* Cu<sub>3</sub>Zr<sub>3</sub>O (No. 227): r2SCAN+rVV10 computed electronic band gap 0.00 eV
* K<sub>6</sub>Si<sub>2</sub>O<sub>7</sub> (No. 14): GW (G₀W₀@r2SCAN) computed electronic band gap 6.83 eV
* NbTi<sub>3</sub>C<sub>4</sub> (No. 65): r2SCAN+rVV10 computed electronic band gap 0.00 eV
* CdAg<sub>2</sub>SiTeS<sub>3</sub> (No. 8): HSE06 computed electronic band gap 1.52 eV
* ordered NaBr<sub>0.5</sub>Cl<sub>0.5</sub> (No. 166): r2SCAN+rVV10 computed electronic band gap 5.06 eV
* InYTe<sub>3</sub> (No. 36): G0W0 with spin-orbit coupling computed electronic band gap 1.50 eV
* FeB<sub>2</sub>O<sub>4</sub> (No. 60): HSE06 computed electronic band gap 3.70 eV
* CsGeTaS5 (P-1): HSE06 computed electronic band gap 1.85 eV; vs experimental value: CsGeTaS5 (triclinic): band gap 1.99 eV
* Nb<sub>3</sub>SiN (No. 63): r2SCANh computed electronic band gap 0.00 eV
* Cd<sub>5</sub>Ag<sub>7</sub>Si<sub>4</sub>S<sub>16</sub> (No. 1), NSP calculation: r2SCANh computed electronic band gap 0.00 eV
* TiGeO<sub>4</sub> (No. 113): HSE06 computed electronic band gap 3.26 eV
* RhMg<sub>6</sub> (No. 63): r2SCAN computed electronic band gap 0.00 eV
* MnSr<sub>23</sub>Ba<sub>8</sub>O<sub>32</sub> (No. 47): PBE0 computed electronic band gap 4.18 eV
* Zn8AlSi7Sb16 (I-4): HSEsol computed electronic band gap 0.00 eV
* Hf5PdSb3 (P63/mcm): r2SCAN computed electronic band gap 0.00 eV
* Bi3O3S (R-3): HSE06 with spin-orbit coupling computed electronic band gap 0.00 eV